DFT results

MgCd2Zn4Te7 (R3m), +0.75% biaxial strain in the (0001) plane / GGA-PBEsol / directionally averaged hole effective mass (harmonic mean) 0.226 m0 / strain energy 0.759 meV/atom / average in-plane normal stress (+ tensile, − compressive) 0.607 GPa